DFT results

LDA gives polar o-Hf$_{0.5}$Zr$_{0.5}$O$_2$ with 3.12% of the cations replaced by Ca and 1.56% of the O sites left vacant as compensation ((001) film with ε$_{xx}$ = ε$_{yy}$ = -1% in the film plane, one quasirandom Zr$_{16}$Hf$_{15}$CaO$_{63}$ supercell, monodomain, index 1 for the long axis, index 3 for the polarization direction relative to fluorite) (remark: not checked against measurements) a stiffness tensor element c$_{44}$ of 87 GPa, a stiffness tensor element c$_{55}$ of 92 GPa and a stiffness tensor element c$_{66}$ of 130 GPa.
transition-state theory on r2SCAN+rVV10 gives Mo(CO)6 adsorbed on a-HfO$_2$ with a surface OH coverage of 6.7 per nm² (supercell area of 1.19 nm²) (remark: not checked against measurements; one patch of a glass that a learned potential made) an Arrhenius activation energy of molecular desorption at 250 °C of 0.64 eV, a log10 of the frequency factor for molecular desorption in s⁻¹ at 250 °C of 16.9, a log10 of the rate constant for non-dissociative desorption in s⁻¹ at 150 °C of 9.3, a log10 of the rate constant for non-dissociative desorption in s⁻¹ at 250 °C of 10.7, a log10 of the rate constant for non-dissociative desorption in s⁻¹ at 350 °C of 11.7 and a log10 of the rate constant for non-dissociative desorption in s⁻¹ at 450 °C of 12.4.